## layer of N atoms adsorbed on stepped Rh(211), nitrogen coverage 5.6 nm⁻²
RPBE on rescaled rev-vdW-DF2 geometries results
remark: the same calculation in rev-vdW-DF2 missed its lab check on pure metals; metastable, as a structure with two adatoms bonded lies lower
mean adsorption energy per N atom (N taken from gaseous NH3 minus 3/2 H2, negative if exothermic): 0.86 eV

## a layer of atomic N on the Cu(100) surface, 5.1 N atoms/nm²
RPBE on rescaled rev-vdW-DF2 geometries results
remark: the same calculation in rev-vdW-DF2 missed its lab check on pure metals; metastable, as a structure with two adatoms bonded lies lower
mean adsorption energy per N atom (N taken from gaseous NH3 minus 3/2 H2, negative if exothermic): 1.70 eV